Computed values

| compound | symmetry | system | functional | remark | result |
|---|---|---|---|---|---|
| GaP (F-43m) with Sn on 3.12% of the Ga sites (7.7×10²⁰ cm⁻³) | - | periodic array of neutral dopants, at the undoped r2SCAN lattice, no spin-orbit coupling | TASK on r2SCAN geometries | not checked against measurements | number of delocalised electrons contributed per dopant 1 |
| the reaction HfHCpN* → HfCpN* + H* on Hf/N-terminated HfN(100) | - | - | rev-vdW-DF2 | - | transition-state Hf–H bond length for the bond being broken 3.43 Å; transition-state imaginary-mode wavenumber with immobile slab atoms, sign dropped 405 cm⁻¹; q_ads(TS), net Bader charge -1.08 e; ZPE correction to E_a,fwd -0.07 eV |
| Ga on As's site near the interface of HfO2 on GaAs(110) | - | 1.1 Å into the GaAs from interface 1, the upper (110) face of GaAs against HfO2, at a site bonded to 3 Ga + 1 Hf | hybrid DFT (HSE06) | one site in one model; one charge is only metastable; this method missed its lab check | E_T,vert(+1→0) − E_V(GaAs) 0.21 eV; reorganization energy in the final charge state, q = +1 → 0 0.42 eV; mass-weighted atomic displacement on charge capture or emission, ΔQ (+1/0) 3.3 amu^½ Å |
| anatase TiO2 | I41/amd | vanadium (V, which isn't a vacancy) on Ti's site, charge -1, spin 1, about C2v symmetry, nucleus: Ti with 6 O at 1.93 to 2.01 Å, 3.0 Å from the atom with the most spin, mean of 2 alike | hybrid DFT (HSE06) | hardly checked against measurements for such a metal | ⁴⁷Ti hyperfine matrix eigenvalue with the smallest absolute value -1.74 MHz; principal value of A(⁴⁷Ti) with the second-largest magnitude -2.04 MHz; principal value of A(⁴⁷Ti) with the largest magnitude -2.35 MHz; core correction A_1c to the isotropic ⁴⁷Ti HFCC 0.19 MHz |
| clean Ir(111) | - | surface Ir atom (bonded to 9 Ir, and to Br and Ti of the adsorbate; 0.1 Å above the adsorbate-free surface's top heavy atom; one of 3 alike) beside intact adsorbed TiBr4, coverage 0.98 per nm² | r2SCAN ΔSCF on r2SCAN+rVV10 geometries | its lab check passed, but had no case like this | Ir 4f7/2 binding energy (referenced to the Fermi level, calibrated to one measured line) 60.55 eV; Ir 4f7/2 core-level shift with respect to the substrate line -0.26 eV; initial-state component of the Ir 4f7/2 binding energy shift with respect to the substrate line -0.30 eV; screening component of the substrate-referenced iridium 4f7/2 binding-energy shift 0.04 eV |
| short-circuited IrO2(100)/Hf0.5Zr0.5O2(001)/IrO2(100) capacitor with a polar Pca2_1 film and O-terminated electrodes | - | 8 cation planes thick, ordered alloy, rutile IrO2 strained to fit the film, abrupt single-domain model, polarization counted from cubic fluorite, with 1/2 O removed for each outermost cation at its top interface, polarized toward the top interface, at the interface that the polarization points toward | r2SCAN+rVV10 | not checked against measurements; an electrode reconstructed; the film became distorted at an interface; the film reconstructed here | areal density of Zr(film)–Ir(electrode) contacts 7.6 per nm²; closest Zr(film)···Ir(electrode) contact 2.78 Å; ⟨d⟩ of Zr(film)–Ir(electrode) contacts 3.19 Å |
| beta-Ga2O3 | C2/m | S on O's site next to a vacancy of O, on the O site with 3 Ga neighbours at a mean 1.91 Å and the O site with 3 Ga neighbours at a mean 1.91 Å, net spin 0 μB at charge +2 and 1 μB at charge +1, in a metastable form at charge +2 | DFT (r2SCAN) | one charge is never the lowest (negative U); one vibration describes it poorly; the host also self-traps holes; such values missed their lab check | emission bandwidth at 0 K for hole capture by a center of charge +1 0.45 eV |
| β-Si3N4(0001) with 6.0 OH/nm² and 6.0 NH/nm² | - | band of the bend of OH bonded to Si (one mode per cell) at the reacting site after the step O-H* + SiMe3(NMe2) → O-SiMe3* + HNMe2, 1.5 nm² cell | r2SCAN+rVV10 | not checked against measurements; the product may have lower forms | integrated IR absorption intensity per cell, polarised along the surface normal 0.0 km/mol |
| wurtzite AlN | P63mc | Zr on Al's site next to a vacancy of N, charge 0, spin 1, about Cs symmetry, nucleus: N with 4 Al at 1.90 to 1.94 Å and 1 Zr at 2.86 Å, 2.86 Å from the atom with the most spin | PBEsol on HSE06 geometries | - | isotropic hyperfine parameter A_iso of ¹⁴N 7.34 MHz; dipolar hyperfine coupling T of ¹⁴N (A∥ = A_iso + 2T) 0.81 MHz; e²Qq/h (¹⁴N) 0.69 MHz; spin density integrated over the atom's Voronoi cell 0.054 electrons |
| α-Ga2O3 (R-3c) with Zr on 6.25% of the Ga sites (2.6×10²¹ cm⁻³) | - | periodic array of neutral dopants, at the undoped r2SCAN lattice, no spin-orbit coupling | DFT (r2SCAN) | the same calculation in HSE06 missed its lab check; the mass is rough, as the band is strongly mixed | electron conductivity effective mass 0.792 mₑ; unscreened plasma frequency 2.12 eV |
| cubic ordered ZnSe0.25S0.75 | P-43m | point defect Mg_Zn, an ordered alloy | DFT (r2SCAN) | - | net atomic charge of Mg from Bader analysis, defect charge state 0 1.67 e |
| C_Si near the SiO2/4H-SiC polar-face interfaces (model 3) | - | 3.2 Å into the 4H-SiC from interface 1, the Si face, (0001), of 4H-SiC against SiO2, at a site bonded to 4 C, Fermi level at the VBM of 4H-SiC, against graphite and Si | DFT (r2SCAN) | one site in one model; not checked against measurements | formation energy of the defect with charge q = +1 4.36 eV; formation energy of the defect with charge q = 0 4.19 eV; formation energy of the defect with charge q = -1 6.52 eV |
| In-Ga-O in the amorphous phase (In:Ga at. ratio 1:2) | - | In atom (bonded to 6 O at 2.12 to 2.36 Å), defect-free, quenched sample 6 | r2SCAN with semicore states | such values missed their lab check, which had only other elements; a learned potential made the glass | ¹¹⁵In quadrupole coupling C_Q (eQV_zz/h) -168 MHz |
| SiH3SiH2SiH2 adsorbed on Si-terminated Mo3Si(110) precovered with 5.9 I per nm² | - | 1.35 nm² cell | r2SCAN+rVV10//rev-vdW-DF2 | the same calculation in rev-vdW-DF2 missed its lab check on clean surfaces; an adsorbate has partly split | shift in adsorption energy vs. the clean surface (positive if weaker) 2.42 eV |
| W | Pm-3n | dissolved Mo | PBEsol on r2SCAN geometries | the same calculation in r2SCAN missed its lab check on differences between solutes | activation energy for vacancy-mediated diffusion at equilibrium, referenced to the most stable site 6.49 eV |
| wurtzite gallium nitride | - | As_N-Li_i associate, in its lowest form at each charge | hybrid DFT (HSE06) | the pair may not be bound; not checked against measurements | (+2/+1) charge transition level above the VBM at -1.5% hydrostatic volume change 0.051 eV; (+2/+1) charge transition level above the VBM at +1.5% hydrostatic volume change 0.063 eV; (+2/+1) charge transition level above the VBM at -2% biaxial strain in the (001) plane 0.053 eV; (+2/+1) charge transition level above the VBM at +2% biaxial strain in the (001) plane 0.091 eV; defect level E(+2/+1) − E_v in the most stable orientation, uniaxially stressed along [100] to -1% strain 0.045 eV; defect level E(+2/+1) − E_v in the most stable orientation, uniaxially stressed along [100] to +1% strain 0.047 eV |
| YCoGe2 | Cmcm | - | r2SCAN with spin–orbit coupling | not checked against measurements | a-axis Drude plasma energy squared 24.6 eV²; ħ²ω_p² (Drude, E ∥ b) 7.62 eV²; c-axis Drude plasma energy squared 31.7 eV² |
| LaAlO3 glass | - | reaction Al-O + NH3 → Al-NH2 + H-O of one molecule with one Al-O bond, at one 1.78 Å bond picked for a low transition state and for a low product, with the attacked Al bonded to 4 O, and the leaving O to 3 Al and 1 La at angles of 91°, 92° and 175° to the bond | transition-state theory on r2SCAN+rVV10 | not checked against measurements; a learned potential made the glass; other bonds change too; may be several orders of magnitude too high; the search is unsure in glasses with a metal; no tunnelling or back reaction | log₁₀ of the elementary-step rate constant in s⁻¹ once the molecule has reached the bond, at 25 °C 0.2; decadic logarithm of the rate in s⁻¹, normalised per bond, with the dissolved molecules in equilibrium with 1 bar of gas at 25 °C 0.2 |
| α-cristobalite SiO2(101) with 4.9 single silanols per nm² | - | F atom (in a molecule with no bond to the surface; bonded to I; F-I 1.83 Å) of intact adsorbed IF5, coverage 0.61 per nm² | PBEsol ΔSCF on r2SCAN+rVV10 geometries | not checked against measurements; less sure, as electrons probably drifted into a level that the hole pulls down | F 1s XPS peak shift on the binding-energy scale (zero at F bonded to I in gas-phase IF5, with its heavy neighbor 1.83 Å away) -1.26 eV |
| tetragonal SrTiO3 | I4/mcm | interstitial H, charge +1, C1 but nearly C2v symmetry, local vibrational mode: the highest of 2, mainly a stretch of O-H | DFT (r2SCAN) | the perfect host has unstable modes in r2SCAN | H→D isotope shift of the defect's harmonic vibrational frequency -984.8 cm⁻¹; harmonic H/D frequency ratio with the defect's H replaced by D 1.375; change in harmonic vibrational frequency on ¹⁸O labelling of one ¹⁶O lying 0.97 Å from the H of the defect -11.4 cm⁻¹ |
| amorphous Ga-Zn oxide (Ga:Zn = 1:2) | - | O atom (of a hydroxyl; neighbours Ga at 1.88 Å (which has 4 O), Zn at 1.96 Å (4 O); H at 0.993 Å; 0.99 Å from the defect) at interstitial H (charge +1; as a hydroxyl; nearest metals Zn at 2.4 Å, Ga at 2.4 Å, Zn at 2.5 Å, Zn at 2.7 Å and Ga at 2.9 Å) | r2SCAN with a full core hole | such values missed their lab check; a learned potential made the glass | change in oxygen K-edge X-ray absorption onset energy from that of the same atom without the defect 1.87 eV; O K-edge XAS spectral centroid relative to that of the same atom in the absence of the defect 1.12 eV |
| zero-bias junction of w-Al0.67Sc0.33N(0001) with Ti-terminated TiN(111) on both sides | - | 8 cation planes thick, ordered alloy with zigzag chains of the rarer cation, rock-salt TiN strained to fit the film, abrupt single-domain model, with Nb in place of the metal of the electrode's first plane at its top interface | TASK on r2SCAN+rVV10 geometries | not checked against measurements; the electrode is strained by up to 5.6% | Δ[(φ_n,top + φ_n,bottom)/2] between polarization states (up − down) -0.11 eV |
| Al(CH3CH(CH2)CH3)F surface species on RuAl(110) whose outermost layer consists of Al and Ru atoms | - | - | optB88-vdW//rev-vdW-DF2 | the same calculation in rev-vdW-DF2 missed its lab check | energy of formation from Al(s), CH4(g), HF(g) and H2(g) -0.76 eV |
| the third transition state in the aqueous cleavage of the Ge-O bond of GeF3-OSi(OH)3 (a cluster model of a silicate of Ge) by HF2⁻ | - | 3 further explicit waters, etchant at 1 mol/L, associative path; at this point: 3 H transfers | ωB97M-V/SMD//B3LYP-D4 | - | Ge–O(leaving group) Wiberg bond index 0.43; central Ge atomic charge (IAO) 1.86 e; partial charge on the leaving oxygen from intrinsic atomic orbital analysis -0.88 e |
| orthorhombic disilicon dinitride oxide | Cmc21 | point defect Ni_Si, charge -1, spin 3/2, about C1 symmetry, nucleus: O with 2 Si at 1.62 to 1.63 Å, 4.33 Å from the atom with the most spin | r2SCAN on HSE06 geometries | - | C_Q(¹⁷O) -4.91 MHz; spin density integrated over the atom's Voronoi cell 0.009 electrons |
| the aqueous cleavage of the Si-H bond of SiH2(CH3)-H (a cluster model of hydrogen-rich SiC or SiCO) by OH⁻ | - | 3 further explicit waters, etchant at 1 mol/L, associative path | LC-ωPBE-D3(BJ)/SMD//B3LYP-D4 | this method missed its lab check; the change with temperature is unreliable | base-10 logarithm of the per-bond Eyring rate in s⁻¹ at 80 °C and an etchant concentration of 1 mol L⁻¹ 1.0 |
| Eu-doped m-HfO2 (P21/c), 18.8 cat% Eu, with 4.69% compensating O vacancies | - | stress-free, one quasi-random Hf26Eu6O61 cell | DFT (PBEsol) | not checked against measurements | mean optical dielectric constant 4.79 |
| Ru(0001), with a full layer of H in fcc hollows | - | C atom (in C8H22N2Si; bonded to 3 H and C; C-C 1.52 Å; one of 5 alike) of reacted SiH2(NHtBu)2 (turned into C8H23N2Si (with H from the slab, on Ru)), coverage 0.63 per nm² | RPBE ΔSCF on r2SCAN+rVV10 geometries | not checked against measurements; other products may be lower; the hole is probably overscreened in this small cell | core-level C 1s binding-energy shift (relative to C bonded to 3 H and C in gaseous SiH2(NHtBu)2, after adding the adsorbate-free surface's work function) 0.09 eV |
| GeSe2 glass | - | reaction Ge-Se + NH3 → Ge-NH2 + H-Se of one molecule with one Ge-Se bond, at the bond with the lowest transition state found | r2SCAN+rVV10 | barely checked against measurements; a learned potential made the glass; probably about 0.2 eV too low, to judge by coupled cluster on molecules; a higher saddle may lie on the way | barrier to reaction from the molecule's energetically most favourable state beside the bond 0.80 eV |
| B4 zinc oxide | - | point defect P_O, net spin 1 μB at charge +2 and 0 μB at charge +1 | HSE06 + one-dimensional multiphonon theory | one charge is never the lowest (negative U); other routes probably dominate; such values missed their lab check badly, and real capture can be far faster | direct MPE electron capture cross section at 300 K (initial charge +2) 6.6e-17 cm²; direct MPE electron capture cross section at 150 K (initial charge +2) 4.9e-17 cm²; direct MPE electron capture cross section at 450 K (initial charge +2) 8.4e-17 cm²; C_n (300 K, direct multiphonon capture, defect charge q = +2 before capture) 1.5e-09 cm³/s; thermal activation energy of σ_n near 300 K, electron capture at q = +2 0.02 eV |
| baddeleyite-type hafnium oxide | - | Ti_Hf-V_O associate, in its lowest form at each charge | hybrid DFT (HSE06) | not checked against measurements | (2+/1+) level relative to the valence band maximum 3.08 eV; d(E_T − E_V)/dp, +2/+1 level 9 meV/GPa; d(E_C − E_T)/dp, +2/+1 level -8 meV/GPa |
| amorphous InGaZnO4 with 6.9 OH per nm² | - | reaction O-H* + Si2H6 → O-SiH3* + SiH4 (first ligand exchange), 1.16 nm² cell | transition-state theory on rev-vdW-DF2//r2SCAN+rVV10 | r2SCAN+rVV10 missed its lab check on barriers; one patch of a glass that a learned potential made | log10 of the pseudo-first-order rate constant (s⁻¹) for reaction of a free site with the gas at 1 Torr and 100 °C -7.0; log10 of the pseudo-first-order rate constant (s⁻¹) for reaction of a free site with the gas at 1 Torr and 200 °C -5.3; log10 of the pseudo-first-order rate constant (s⁻¹) for reaction of a free site with the gas at 1 Torr and 300 °C -4.2; log10 of the pseudo-first-order rate constant (s⁻¹) for reaction of a free site with the gas at 1 Torr and 400 °C -3.4; log10 of the rate constant (s⁻¹) for reaction from the adsorbed state at 100 °C -1.8; log10 of the rate constant (s⁻¹) for reaction from the adsorbed state at 200 °C 1.1 |